Simulation summary

Formula; Functional; Result
P-43m Cu3TaSe4(110) on Pnma GeSe(001); r2SCAN+rVV10 with HSE06 band edges; "valence band lineup (Cu3TaSe4 measured from GeSe) -0.30 eV; conduction band lineup (Cu3TaSe4 measured from GeSe) 0.76 eV"
CaMnO3(010) [Pnma]/NaNO3(10-11) [R-3c] heterostructure; r2SCAN+rVV10 with HSE06 band edges; "valence band lineup (CaMnO3 measured from NaNO3) 0.45 eV; conduction band lineup (CaMnO3 measured from NaNO3) -2.77 eV"